r²SCAN+rVV10 run on unsupported 6-cation-layer (001) slab cleaved from ferroelectric o-HfO2 (Pca21), polar axis c, with 3 H2O taken up on each face per 26 Å² cell, faces named by its polarization as cut (remark: not checked against measurements; the film left that phase as it relaxed, and what it became depends on the search) finished: interlayer spacing between cation layers 1 and 2 (numbered from the positively polarized surface) = 2.296 Å, interlayer spacing between cation layers 2 and 3 (numbered from the positively polarized surface) = 2.818 Å, interlayer spacing between cation layers 3 and 4 (numbered from the positively polarized surface) = 2.296 Å, interlayer spacing between cation layers 4 and 5 (numbered from the positively polarized surface) = 2.822 Å, interlayer spacing between cation layers 5 and 6 (numbered from the positively polarized surface) = 2.307 Å
r²SCAN+rVV10 run on unsupported 8-cation-layer (101) slab cleaved from ferroelectric o-Hf0.5Zr0.5O2 (Pca21), polar axis c, Hf and Zr in alternate planes, at -1.5% biaxial strain, with 1 × (OH⁻ added on the positive face and H⁺ added on the negative face) per 36 Å² cell (remark: not checked against measurements) finished: interlayer spacing between cation layers 1 and 2 (numbered from the positively polarized surface) = 1.682 Å, interlayer spacing between cation layers 2 and 3 (numbered from the positively polarized surface) = 1.841 Å, interlayer spacing between cation layers 3 and 4 (numbered from the positively polarized surface) = 1.842 Å, interlayer spacing between cation layers 4 and 5 (numbered from the positively polarized surface) = 1.847 Å, interlayer spacing between cation layers 5 and 6 (numbered from the positively polarized surface) = 1.811 Å, interlayer spacing between cation layers 6 and 7 (numbered from the positively polarized surface) = 1.922 Å
r²SCAN+rVV10 run on a free-standing (110) film of 4 cation layers cut from tetragonal (P42/nmc) ZrO2, indexed on a 3.6 × 3.6 × 5.2 Å cell, in-plane lattice relaxed, with areas as cut, bare, held to its symmetry (remark: not checked against measurements; keeps its phase only while its symmetry is held) finished: cation sublattice layer spacing L1–L2 (L1 at the surface, both faces averaged) = 2.627 Å, cation sublattice layer spacing L2–L3 (L1 at the surface, both faces averaged) = 2.591 Å
r²SCAN+rVV10 run on a free-standing (210) film of 19 cation layers cut from rock salt (Fm-3m) MgO, bare (remark: not checked against measurements) finished: cation sublattice layer spacing L1–L2 (L1 at the surface, both faces averaged) = 0.956 Å, cation sublattice layer spacing L2–L3 (L1 at the surface, both faces averaged) = 0.731 Å, cation sublattice layer spacing L3–L4 (L1 at the surface, both faces averaged) = 1.084 Å, cation sublattice layer spacing L4–L5 (L1 at the surface, both faces averaged) = 0.909 Å, cation sublattice layer spacing L5–L6 (L1 at the surface, both faces averaged) = 0.929 Å, cation sublattice layer spacing L6–L7 (L1 at the surface, both faces averaged) = 0.943 Å
r²SCAN+rVV10 run on free-standing (0001) film of 4 cation layers cut from hexagonal (P-3m1) La2O3, indexed on a 3.9 × 3.9 × 6.1 Å cell, in-plane lattice relaxed, with areas as cut, bare (remark: not checked against measurements) finished: cation sublattice layer spacing L1–L2 (L1 at the surface, both faces averaged) = 3.068 Å, cation sublattice layer spacing L2–L3 (L1 at the surface, both faces averaged) = 3.166 Å
r²SCAN+rVV10 run on (10-10)-cut slab of B4 (wurtzite, P63mc) GaN with 6 cationic layers and vacuum on both sides, 2×1 cell, with 5 H2O taken up on each face per 33 Å² cell (remark: not checked against measurements) finished: cation sublattice layer spacing L1–L2 (L1 at the surface, both faces averaged) = 2.764 Å, cation sublattice layer spacing L2–L3 (L1 at the surface, both faces averaged) = 2.755 Å, cation sublattice layer spacing L3–L4 (L1 at the surface, both faces averaged) = 2.755 Å
r²SCAN+rVV10 run on freestanding rutile-type TiO2 (P42/mnm) nanosheet with (100) faces and a thickness of 6 cation layers, 2×2 cell, with 5 H2O taken up on each face per 54 Å² cell (remark: not checked against measurements) finished: cation sublattice layer spacing L1–L2 (L1 at the surface, both faces averaged) = 2.262 Å, cation sublattice layer spacing L2–L3 (L1 at the surface, both faces averaged) = 2.326 Å, cation sublattice layer spacing L3–L4 (L1 at the surface, both faces averaged) = 2.273 Å
r²SCAN+rVV10 run on a free-standing (11-20) film of 6 cation layers cut from α (corundum, R-3c) Ga2O3, indexed on a 5.0 × 5.0 × 13.4 Å cell, with 2 HF taken up on each face per 39 Å² cell (remark: not checked against measurements) finished: cation sublattice layer spacing L1–L2 (L1 at the surface, both faces averaged) = 2.506 Å, cation sublattice layer spacing L2–L3 (L1 at the surface, both faces averaged) = 2.492 Å, cation sublattice layer spacing L3–L4 (L1 at the surface, both faces averaged) = 2.495 Å